| compound | symmetry | method | volume per atom [Å^3/atom] |
|---|---|---|---|
| Li$_2$MgPH | P4/mbm, #127 | r2SCAN+rVV10 | 12.3 |